Simulation summary

r2SCAN+rVV10 shifted to the HSE06 gap predicts that GeSb4Te6S (P-3m1) has a calculated blueshift of the absorption onset from the bandgap of 0.13 eV, an absorption threshold for vertical transitions at α = 10 μm⁻¹ of 1.03 eV, a direct optical absorption coefficient α at λ = 589 nm of 120 per μm and an ideal solar cell efficiency for a 0.5 μm thick absorber with direct absorption only of 12.7 %.
r2SCAN+rVV10 shifted to the HSE06 gap predicts that Rb3Sc2PuSe6 (C2/m) has a calculated blueshift of the absorption onset from the bandgap of 0.75 eV, an absorption threshold for vertical transitions at α = 10 μm⁻¹ of 3.53 eV, a direct optical absorption coefficient α at λ = 589 nm of 0.00 per μm and an ideal solar cell efficiency for a 0.5 μm thick absorber with direct absorption only of 5.1 %.
r2SCAN+U shifted to the HSE06 gap predicts that Fe4OF7 (P21) has a calculated blueshift of the absorption onset from the bandgap of 0.44 eV, an absorption threshold for vertical transitions at α = 10 μm⁻¹ of 3.01 eV, a direct optical absorption coefficient α at λ = 589 nm of 0.34 per μm and an ideal solar cell efficiency for a 0.5 μm thick absorber with direct absorption only of 7.3 %.
r2SCAN+rVV10 shifted to the HSE06 gap gives LaMnInTe3 (Pnma) a calculated blueshift of the absorption onset from the bandgap of 0.09 eV, an absorption threshold for vertical transitions at α = 10 μm⁻¹ of 2.10 eV, a direct optical absorption coefficient α at λ = 589 nm of 10 per μm and an ideal solar cell efficiency for a 0.5 μm thick absorber with direct absorption only of 26.5 %.